Compound & Space group & Case & Theory & Remark & Result \\
\hline
InGaAlAs₃ & P3m1 & - & LDA & - & calculated E_LUMO − E_HOMO 0.054 eV \\
InGa₂Se₃ & Cm & 2D slab, 2 layers & HSE06@PBE & doubtful & EA 3.85 eV \\
Ga₂AlP₂As & P3m1 & (112̄0) face, 5.9 Å film & GGA-PBEsol & - & specific surface energy 0.89 J m-2 \\
Zn₂SnSiO₆ & R3 & - & rigid-ion Morse (force field) & - & atomic volume 9.9 Å3/atom \\
beta-MoSi2 & P6222 & (0001) surface, 8.8 Å film & r²SCAN & doubtful: it includes the strain energy of another functional's geometry & specific surface energy 2.15 J m-2 \\
AlInSb₂ & P4̄m2 & - & r²SCAN & - & calculated bandgap energy 1.03 eV \\
PtAg & P6̄m2 & - & EAM (force field) & - & atomic volume 15.5 Å3/atom \\
InAl₅N₆ & Cm & point defect Mg_Al (site 5 of 5), 1 in 15 & r²SCAN & - & cell length a 11.69 angstrom; b 3.172 angstrom; lattice parameter c 7.556 angstrom; average distance from the dopant site to its 4 nearest neighbors 2.064 angstrom; change in cell volume per atom 1.160 % \\